GGA-PBEsol run on Ni3Fe in No. 139, (1 0 0)-oriented surface, 7.1 Å film finished: electronic density of states near the Fermi level (within about 0.2 eV) = 1.163 states/eV per atom, spin polarization P close to the Fermi level = -66.70 %, maximum local spin moment = 3.067 Bohr magnetons
MACE-MPA-0+D3(BJ) (machine-learned potential) run on Ga5AlSbAs5 in No. 3 finished: isotropic aggregate VP = 4.702 km s⁻¹, transverse elastic wave velocity in the polycrystal = 2.529 km s⁻¹, Debye temperature from elastic constants = 292.8 K